DFT results

## scheelite-type lanthanum arsenate, substitutional Ge impurity at the As site (Ge_As), 1 of 4 replaced
optB88-vdW results
remark: doubtful: it includes the strain energy of another functional's geometry
energy of substitution: 0.8 eV